cubic PbPtS in P2₁3, #198 by PBE => ρ 11.44 g/cm³, E_hull (compound itself excluded from the hull) 73 meV/atom, E_coh 4.19 eV/atom, N(E_F) 0.071 per eV per atom
trigonal Al₃FePt₂ in P-3m1, #164 by r2SCAN => ρ 10.66 g/cm³, E_hull (compound itself excluded from the hull) 110 meV/atom, E_coh 5.26 eV/atom, N(E_F) 0.36 per eV per atom